Simulation summary

Calculations on substitutional As on the Si site at the NiSi2(111)/3C-SiC(111) coincidence interface (both sides Si-terminated) (substitutional on Si (2.5 Å from the interface plane, one solute per 1.13 nm²), 9:13 commensurate cells, misorientation 13.9°, SiC strains 2.9% and 2.9%) with DFT (r2SCAN) (remark: not checked against measurements; an idealized interface, with no sites tried inside the SiC) yield a segregation energy relative to a substitutional site in bulk NiSi2 (negative = favorable segregation) of 0.16 eV.
With DFT (r2SCAN), we obtain for Cl_Si at the coincidence-site-lattice interface between Si-terminated NiSi2(111) and N-terminated TiN(111) (area per solute 0.88 nm², supercell with 7:12 surface cells, rotation angle 10.9°, in-plane strains in TiN of -2.8% and -2.8%) (remark: not checked against measurements; an idealized interface, with no sites tried inside the TiN; the solute relaxes over 1 Å off that site) a segregation energy at the most stable site, relative to a substitutional site in bulk NiSi2 (negative = favorable segregation) of -1.65 eV.